Computed values

| Compound | Space group | Method | Modulus of rigidity (G) [GPa] | Elastic modulus (E) [GPa] |
|---|---|---|---|---|
| orthorhombic CaHfO3 | Pnma | r2SCAN+rVV10 | 102 | 256 |
| Dy2(CN2)NBr | Cmmm | r2SCAN+rVV10 | 37.2 | 99.1 |
| KTa2Te4 | Pmm2 | r2SCAN+rVV10 | 19 | 49 |
| ZrTi2Ni | Cmcm | r2SCAN meta-GGA | 32 | 88 |
| Co5Ni | P-62m | r2SCAN meta-GGA | 88 | 235 |
| ThGeTe | I4/mmm | r2SCAN+rVV10 | 48 | 121 |
| Sc2Ti3Ge4 | P21/c | r2SCAN meta-GGA | 78 | 191 |
| Fe13Sn2 | P-1 | r2SCAN meta-GGA | 69 | 179 |
| Ti5Sn3 | P63/mcm | r2SCAN meta-GGA | 54 | 140 |
| MgCoTi(AsO4)3 | R3c | r2SCAN+U | 48 | 127 |
| huntite-type DyAl3(BO3)4 | - | r2SCAN meta-GGA | 92 | 239 |
| Pd3Te4 | P-3m1 | r2SCAN+rVV10 | 28 | 76 |